Simulation summary

1. Zn solute at the Σ5 (310)[001] STGB in bcc W, 1.26 solute atoms per nm²: r2SCAN (remark: this method missed its lab check) segregation energy from its most stable site in bulk W (negative if bound) (most stable site) -0.61 eV